Computed values

We ran LDA on gamma-triphosphorus pentanitride (Imm2) (ε_biax = -2.4% in the (001) plane) and found that its minimum optical phonon frequency ω_min at the Γ point (imaginary modes negative) is 273.5 cm^-1, its ε∞ (isotropic average) is 5.298 and its n∞ (orientational average) is 2.302. When monoclinic YGa2AlO6 (Cm) is calculated with SevenNet-0 (machine-learned potential), the minimum optical phonon frequency ω_min at the Γ point (imaginary modes negative) is 79.11 cm^-1. When trigonal BaNa2S2 (P-3m1) is calculated with MACE-MPA-0 (machine-learned potential), the minimum optical phonon frequency ω_min at the Γ point (imaginary modes negative) is 103.2 cm^-1. When monoclinic Mg4HfSnO8 (P2/m) is calculated with SevenNet-l3i5 (machine-learned potential), the minimum optical phonon frequency ω_min at the Γ point (imaginary modes negative) is 71.88 cm^-1. We ran PBEsol+D3(BJ) on trigonal HgZnSe2 (P-3m1) and found that its minimum optical phonon frequency ω_min at the Γ point (imaginary modes negative) is 10.93 cm^-1. When tetragonal SrAuSi3 (I4mm) (under biaxial strain of +2.25% in the (001) plane, other dimensions fixed) is calculated with GGA-PBEsol, the minimum optical phonon frequency ω_min at the Γ point (imaginary modes negative) is 95.66 cm^-1. We ran GGA-PBE on orthorhombic NaCaAsO4 (Pnma) (under biaxial strain of +4.5% in the (001) plane, other dimensions fixed) and found that its minimum optical phonon frequency ω_min at the Γ point (imaginary modes negative) is 69.99 cm^-1. When hcp lithium (under biaxial strain of +3.6% in the (11-20) plane, other dimensions fixed) is calculated with SevenNet-l3i5 (machine-learned potential), the minimum optical phonon frequency ω_min at the Γ point (imaginary modes negative) is 63.55 cm^-1. We ran GGA-PBE on a two-dimensional (2D) nanosheet of indium(III) telluride (In2Te3) and found that its minimum optical phonon frequency ω_min at the Γ point (imaginary modes negative) is -61.13 cm^-1. We ran MACE-MPA-0 (machine-learned potential) on tetragonal CuGaBSe4 (I-4) and found that its minimum optical phonon frequency ω_min at the Γ point (imaginary modes negative) is 76.28 cm^-1. We ran PBEsol+D3 on orthorhombic SiSe2 (Ibam) (-0.75% biaxial strain in the (001) plane) (remark: doubtful: it relaxed to a cell whose proportions differ from the given one's by over 8%) and found that its minimum optical phonon frequency ω_min at the Γ point (imaginary modes negative) is 69.35 cm^-1. When tetragonal Hf2SnSiO8 (I-4m2) is calculated with SevenNet-0 (machine-learned potential), the minimum optical phonon frequency ω_min at the Γ point (imaginary modes negative) is 33.49 cm^-1. When cubic In4PAs3 (P-43m) is calculated with GGA-PBEsol, the minimum optical phonon frequency ω_min at the Γ point (imaginary modes negative) is 50.41 cm^-1. When chalcopyrite CuGaSe2 (I-42d) (-1% uniaxial strain along [001]) is calculated with PBEsol+D3(BJ), the minimum optical phonon frequency ω_min at the Γ point (imaginary modes negative) is 48.54 cm^-1. We ran r²SCAN on tetragonal LaTeCl (P4/nmm) (-3.6% [110] uniaxial strain, lateral dimensions fixed) and found that its minimum optical phonon frequency ω_min at the Γ point (imaginary modes negative) is 64.55 cm^-1. We ran GGA-PBE on orthorhombic Al2NAs (Pmn21) and found that its minimum optical phonon frequency ω_min at the Γ point (imaginary modes negative) is 91.82 cm^-1. We ran GGA-PBEsol on ReO3-type tungsten trioxide (ε_biax = -1.5% in the (001) plane) and found that its minimum optical phonon frequency ω_min at the Γ point (imaginary modes negative) is -317.7 cm^-1. When CrAl5 (R-3c) is calculated with PET-OMat-S (machine-learned potential), the minimum optical phonon frequency ω_min at the Γ point (imaginary modes negative) is 139.9 cm^-1. We ran PET-MAD-S 1.6+D3(BJ) (machine-learned potential) on trigonal magnesium germanium nitride (MgGeN2) (P3m1) and found that its minimum optical phonon frequency ω_min at the Γ point (imaginary modes negative) is 170.0 cm^-1. We ran PET-OMAD-S+D3(BJ) (machine-learned potential) on rhombohedral In2TeSe (R3m) and found that its minimum optical phonon frequency ω_min at the Γ point (imaginary modes negative) is 30.61 cm^-1. When orthorhombic W2MoSi6 (C222) (under biaxial strain of +3% in the (001) plane, other dimensions fixed) is calculated with GGA-PBE, the minimum optical phonon frequency ω_min at the Γ point (imaginary modes negative) is 135.8 cm^-1. We ran SevenNet-0 (machine-learned potential) on rhombohedral Sc2AlBiO6 (R3) and found that its minimum optical phonon frequency ω_min at the Γ point (imaginary modes negative) is 106.6 cm^-1. We ran GFN1-xTB (tight binding) on δ-titanium nitride (ε_biax = -0.75% in the (001) plane) and found that its minimum optical phonon frequency ω_min at the Γ point (imaginary modes negative) is 265.5 cm^-1. When hexagonal SiGe (P-6m2) (ε_biax = -1% in the (10-10) plane) is calculated with r²SCAN, the minimum optical phonon frequency ω_min at the Γ point (imaginary modes negative) is 72.01 cm^-1. When orthorhombic perovskite barium titanate is calculated with GGA-PBEsol, the minimum optical phonon frequency ω_min at the Γ point (imaginary modes negative) is -76.79 cm^-1, the ε∞ (isotropic average) is 6.032 and the n∞ (orientational average) is 2.456. Experimentally, it has a refractive index of 2.395 (orthorhombic, at 589 nm, least principal value). Experimentally, BaTiO3 (P4mm) has an electronic permittivity of 5.8 (from n squared). When tetragonal LaPd2As2 (I4/mmm) (ε_biax = -1% in the (001) plane) is calculated with GGA-PBE, the minimum optical phonon frequency ω_min at the Γ point (imaginary modes negative) is 50.04 cm^-1. When YFeO3 (R-3c) is calculated with MACE-MPA-0 (machine-learned potential), the minimum optical phonon frequency ω_min at the Γ point (imaginary modes negative) is -111.3 cm^-1. When monoclinic In2BAlN4 (Cm) is calculated with GGA-PBE, the minimum optical phonon frequency ω_min at the Γ point (imaginary modes negative) is -372.8 cm^-1. When cubic Cd3In (Pm-3m) is calculated with GGA-PBEsol, the minimum optical phonon frequency ω_min at the Γ point (imaginary modes negative) is 61.45 cm^-1. When trigonal ZrSi2C2Sn (P3m1) is calculated with PET-OMAD-S (machine-learned potential), the minimum optical phonon frequency ω_min at the Γ point (imaginary modes negative) is 33.25 cm^-1. We ran MACE-MPA-0 (machine-learned potential) on Fe3Mn2Ni7 (Pmmm) and found that its minimum optical phonon frequency ω_min at the Γ point (imaginary modes negative) is 105.7 cm^-1. We ran PET-OMat-S (machine-learned potential) on Ge3Si (R3m) and found that its minimum optical phonon frequency ω_min at the Γ point (imaginary modes negative) is 66.98 cm^-1.